Formula  Symmetry  System  Theory  Remark  Conductance per unit width in the ballistic limit [G₀/nm]  Conductance per unit cross-section in the ballistic limit [×10¹⁵ S/m²]  Ballistic G/A as a fraction of the bulk value  σ/σ_bulk (same constant τ)  G_bal/G_bal,clean along the same crystal direction
TaN  P-6m2  free-standing 0.72 nm thick (0001) film, 5 atomic layers, both faces Ta-terminated, with 6.7 H atoms/nm² adsorbed in an ordered layer on the top face, 300 K, current along [11-20]  RPBE on rescaled r2SCAN geometries  not checked against measurements; functionals differ widely on its moments  4.63  0.492  11.9  10.1  0.565